rhombohedral bismuth triiodide was studied in r²SCAN+rVV10, where its total magnetic moment per atom equals 0.00 μB per atom.
hexagonal GaInO3 (P6_3/mmc) was studied in r²SCAN+rVV10, where its total magnetic moment per atom equals 0.00 μB per atom.
Al3BAs4O16 (I-4) was studied in r²SCAN, where its total magnetic moment per atom equals 0.00 μB per atom.
Within r²SCAN, MnP-type MoAs (Pnma) is found to have a total magnetic moment per atom of 0.00 μB per atom.
Pt4H (Pm-3m) was studied in r²SCAN+rVV10 (remark: the magnetic order is undecided), where its total magnetic moment per atom equals 0.00 μB per atom.
Within r²SCAN, NiW2B2 (Immm) is found to have a total magnetic moment per atom of 0.00 μB per atom.
Within r²SCAN, Mo2CuAl5H (Pmm2) is found to have a total magnetic moment per atom of 0.00 μB per atom.
Within r²SCAN+rVV10, TlLiSO4 (P6_3) is found to have a total magnetic moment per atom of 0.00 μB per atom.
Within r²SCAN, Ga5CoHf (P4/mmm) is found to have a total magnetic moment per atom of 0.00 μB per atom.
NbNaTe2 (P6_3/mmc) was studied in r²SCAN+rVV10, where its total magnetic moment per atom equals 0.00 μB per atom.
Within r²SCAN, Pb2PdF6 (C2/m) is found to have a total magnetic moment per atom of 0.00 μB per atom.
AuI (P42/ncm) was studied in r²SCAN+rVV10, where its total magnetic moment per atom equals 0.00 μB per atom.